Simulation summary

Q: What does DFT-r2SCAN give for D022 Al3Ta in #139?
A: The density of states within about 0.2 eV of the Fermi level is 0.150 states/eV per atom, the mean Fermi velocity is 3.379 10⁵ m/s, the shear modulus (Hill average) is 115.6 GPa, the Young's modulus (Hill average) is 273.5 GPa, the elastic constant C11 is 270.7 GPa and the elastic constant C12 is 104.0 GPa.

Q: What does DFT-PBEsol give for Nb5Ti2 in #166?
A: The density of states within about 0.2 eV of the Fermi level is 1.706 states/eV per atom.

Q: What does SCAN+rVV10 give for GaInCd2Ag2 in #6 (+1.2% biaxial strain parallel to (001))?
A: The density of states within about 0.2 eV of the Fermi level is 0.304 states/eV per atom.

Task: estimate the vdW-DF result for Sn3S2Se2Te2 in #156.
Answer: density of states within about 0.2 eV of the Fermi level 0.243 states/eV per atom